First-principles data

formula & symmetry & theory & result \\
\hline
Ba$_{6}$RhAg$_{2}$Au & P2$_{1}$/c, #14 & r2SCAN meta-GGA & average Ba Bader charge 1.02 e; average Rh Bader charge -1.85 e; average Ag Bader charge -1.41 e; average Au Bader charge -1.44 e \\
Bi2CuO3(SO4) & C2/c & r2SCAN meta-GGA & B/G 2.57; longitudinal wave velocity 3.64 km s⁻¹; speed of sound (transverse waves) 1.84 km s⁻¹; average sound velocity 2.06 km s⁻¹; θ$_{D}$ 257 K; minimum lattice thermal conductivity κ$_{min}$ 0.71 W m⁻¹ K⁻¹ \\